With Meep, on r2SCAN+rVV10, we obtain for Sc5Pt3 (space group P63/mcm, hexagonal) a wire-grid polarisation extinction ratio for 365 nm light of 26.3 dB and a wire-grid transmission for the passed polarisation at 365 nm of 66 %.

Calculations on Ba2NdAlO5 (space group P21, monoclinic) with r2SCAN meta-GGA yield a r2SCAN electronic dielectric constant of 3.74.

With r2SCAN+U, we obtain for the (10-12) facet of Mg2Ti3O8 (space group P63mc, hexagonal) a specific surface energy of 1.2 J m⁻².

Calculations on Ta2Cr3Si (space group P63/mmc) with r2SCAN meta-GGA yield a calculated energy band gap of 0.0 eV.

Calculations on La2GeH2 (space group P-3m1) with HSE06 hybrid DFT yield an E_f of -0.7 eV per atom.

Calculations on ZrO2 (space group Pca21, orthorhombic) with r2SCAN meta-GGA yield a r2SCAN electronic dielectric constant of 5.04. Experiment gives ZrO2 (phase not stated) an electronic permittivity of 4.8 (from refractive index squared).

With r2SCAN meta-GGA, we obtain for La4Cu (space group I4/m) a net spin moment of 0.0 μB/atom.

Calculations on Ruddlesden–Popper Sr3Ti2O7 (space group I4/mmm, tetragonal) with HSE06 hybrid DFT yield a calculated minimum direct band gap of 3.73 eV and a calculated energy gap including spin-orbit interaction of 3.44 eV. When it is measured, the band gap is 3.2 eV (layered perovskite).

Calculations on Cd3BeS4 (space group I-42m, tetragonal) with r2SCAN meta-GGA yield an atomic volume of 22 Å³/atom.

With r2SCAN meta-GGA, we obtain for GeF2 (space group P212121, orthorhombic) an E_f of -2.2 eV per atom. In experiments on GeF2 (P212121), the formation enthalpy is -157.3 kcal/mol (single crystal, 298 K, fluorine bomb calorimetry).

Calculations on α-B with Boltzmann equation in r2SCAN yield a wave-like tunneling fraction of the lattice thermal conductivity at room temperature from the Boltzmann transport equation with r2SCAN of 0.33 %, a ratio of maximum to minimum directional lattice thermal conductivity at room temperature from the Boltzmann transport equation with the r2SCAN functional of 1.93, a lattice contribution to the thermal conductivity along the least conducting axis at room temperature, calculated by solving the BTE with the r²SCAN functional of 89.16 W/(m K), a ⟨Γ/ω⟩ (phonon BTE, r2SCAN, 300 K) of 0.22 %, a mean κ_lat at room temperature obtained by solving the phonon Boltzmann equation with r2SCAN force constants of 116.80 W/(m K) and an isotropically averaged lattice contribution to the thermal conductivity for a crystallite size of 20 nm at room temperature (DFT, r2SCAN) of 15.8 W/(m K). Experimentally, B (β, R-3m) has a thermal conductivity of 0.27 W/(cm K) (single crystal, 290 K, averaged over crystal directions).

Calculations on SrTb2O4 (space group Pnma, orthorhombic) with r2SCAN meta-GGA yield an E_f of -3.6 eV per atom.

Calculations on Mn2InMo3Se8 (space group R-3m, rhombohedral) with r2SCAN meta-GGA (remark: the magnetic order is undecided) yield a net spin moment of 0.5 μB/atom.

With r2SCAN meta-GGA, we obtain for Mn11Pd21 (space group P4/mmm, tetragonal) a maximum local magnetic moment of 4.26 μ_B, a magnetisation μ_0M of 0.52 T, a magnitude of the spin polarization at the Fermi level of 16 % and an energy of the lowest non-ferromagnetic order relative to the ferromagnetic state of -91 meV per magnetic atom. As measured, Mn11Pd21 (P4/mmm) has an ordered moment of 4 μB (for Mn, neutron diffraction).

Calculations on Cd2PCl2 (space group P21/c, monoclinic) with r2SCAN+rVV10 yield a net spin moment of 0.0 μB/atom.

Calculations on Ti5NbC3 (space group C2/m) with DFT (PBEsol) yield an E_f of -0.7 eV per atom.

With r2SCAN meta-GGA, we obtain for the (20-21) facet of BaAg3Cd2 (space group P6/mmm, hexagonal) a specific surface energy of 0.7 J m⁻².

With r2SCAN meta-GGA, we obtain for Ca3GeN (space group Pm-3m) an imaginary part of the interband dielectric function averaged over 800–2500 nm of 9.7, a spectrally averaged (700–1350 nm) volume-normalised absorption of a small nanosphere in water of 19.02 μm² per μm³ and a spectrally averaged (400–700 nm) volume-normalised absorption of a small nanosphere in water of 7.7 μm² per μm³.

With QSGW with the vertex, we obtain for Sr2Ca2As2O (space group I4/mmm, tetragonal) an E_g (QSGW with vertex corrections) of 2.53 eV and a lowest direct QP bandgap (QSGW incl. vertex correction) of 2.56 eV.

With r2SCAN+rVV10, we obtain for the (101) surface of CuZnAuSiTe4 (space group I-4) a specific surface energy of 0.4 J m⁻².

Calculations on inverse trirutile Cr2TeO6 with r2SCAN meta-GGA yield a ρ of 5.81 g/cc, a decomposition energy ΔE_d (compound minus competing phases) of -77 meV/atom and a cohesive energy of the solid of 4.81 eV per atom.

With r2SCAN+rVV10, we obtain for Sc3BO6 (space group Pnma) a calculated energy band gap of 4.8 eV.

With HSE06 with spin-orbit coupling where it matters, at 300 K, we obtain for BiAl(BO3)2 (space group R-3, rhombohedral) a conduction-band DOS effective mass from HSE06 of 8.09 mₑ.

Calculations on Sc8N5 (space group R-3m, rhombohedral) with r2SCAN meta-GGA yield an E_f of -1.7 eV per atom.

Calculations on YCrO4F (space group C2/m) with r2SCAN meta-GGA yield an E_f of -2.9 eV per atom.

Calculations on SrMnAsF (space group P4/nmm, tetragonal) with r2SCAN meta-GGA yield a maximum local magnetic moment of 3.93 μ_B, a magnetisation μ_0M of 0.00 T and an energy of the lowest non-ferromagnetic order relative to the ferromagnetic state of -479 meV per magnetic atom.

With r2SCAN meta-GGA, we obtain for LiNd2S3 (space group Immm, orthorhombic) a reflectance difference between polarizations at 633 nm of 19 points, an imaginary part of the interband dielectric function averaged over 800–2500 nm of 0.6, a spectrally averaged (700–1350 nm) volume-normalised absorption of a small nanosphere in water of 26.4 μm² per μm³ and a spectrally averaged (400–700 nm) volume-normalised absorption of a small nanosphere in water of 5.7 μm² per μm³.

Calculations on Ba4O3 (space group R-3m) with r2SCAN, from the Fermi surface yield a directionally averaged Drude plasma energy of 2.38 eV.

With r2SCAN meta-GGA, we obtain for TaVW (space group Imma) an E_f of -0.1 eV per atom.

Calculations on Sr3MgZn3 (space group Cmcm, orthorhombic) with r2SCAN meta-GGA yield an atomic volume of 30 Å³/atom.

Calculations on LuAsO4 (space group I41/amd) with derived from AMSET without the carriers' screening of phonons (r2SCAN's bands fitted to HSE06's, with spin-orbit coupling), and from the phonons' Boltzmann equation (r2SCAN) yield an n-type zT_max at 900 K with κ_lat extrapolated from 300 K of 0.0512.

With revTPSS, we obtain for L12 TaRh3 (space group Pm-3m) an E_f of -0.6 eV per atom.